α-cristobalite SiO2(101) with 4.9 single silanols per nm², band of the O-H stretch of hydrogen-bonded OH bonded to La and Si (one mode per cell) at the reacting site after the step La-O-H* + HfCl4 → La-O-HfCl3* + HCl (earlier: LaCp3 binds at O-H and loses Cp as CpH, then H2O replaces the grafted group's Cp with OH, releasing CpH (twice)), 1.6 nm² cell; r²SCAN+rVV10 (remark: the product may have lower forms); mean length of the bonds involved in the stretch 0.998 Å; Cartesian interatomic force constant along the bond 34.2 eV/Å²; H···O hydrogen bond distance 1.71 Å